Ce2RuIr3 (R-3m), non-spin-polarized; r²SCAN; enthalpy of formation: -0.7 eV/atom
Li2BeS2 (Fdd2); r2SCANh; theoretical E_gap: 4.3 eV
W2CCl2 (R-3m); r2SCAN+rVV10; V/N: 17 A^3/atom
Bi3Mn4O12(NO3) (P312); r2SCAN+U+rVV10; V/N: 12 A^3/atom